DFT results

r2SCAN gives B2 PdAl (using the PdGa cell parameters) a bulk elastic modulus of 151 GPa. PBEsol predicts that orthorhombic Mg<sub>2</sub>SbAs<sub>3</sub> (space group Cmc2<sub>1</sub>, #36) has a bulk elastic modulus of 47 GPa. SevenNet-l3i5 (machine-learned potential) predicts that rhombohedral PtNi<sub>2</sub>Pb<sub>4</sub> (space group R-3m, #166) has a bulk elastic modulus of 76 GPa. HSE06 gives LaGe (space group Cmcm) a bulk elastic modulus of 69 GPa. SevenNet-0 (machine-learned potential) predicts that CaCu2Se2 (space group P-3m1) has a bulk elastic modulus of 60 GPa. PBEsol gives rhombohedral MoPt<sub>2</sub>Al<sub>4</sub> (space group R-3m, #166) (using the CrPt<sub>2</sub>Al<sub>4</sub> cell parameters) a bulk elastic modulus of 187 GPa. MACE-MPA-0 (machine-learned potential) gives monoclinic Y<sub>3</sub>Co<sub>2</sub>Pb<sub>3</sub> (space group C2/m, #12) a bulk elastic modulus of 65 GPa. r2SCAN predicts that tetragonal Ba<sub>3</sub>CaTi<sub>4</sub>O<sub>10</sub> (space group I4/mmm, #139) has a bulk elastic modulus of 133 GPa. PET-OMat-S (machine-learned potential) gives orthorhombic Ti<sub>2</sub>CoNiGe<sub>2</sub> (space group Pmc2<sub>1</sub>, #26) a bulk elastic modulus of 156 GPa. PBEsol gives hexagonal Hf<sub>2</sub>CTe (space group P6<sub>3</sub>/mmc, #194) a bulk elastic modulus of 158 GPa. r2SCAN predicts that Pt9AuSn2 (space group P4/mmm) has a bulk elastic modulus of 225 GPa. r2SCAN gives trigonal BaCrPO<sub>6</sub> (space group P312, #149) a bulk elastic modulus of 126 GPa.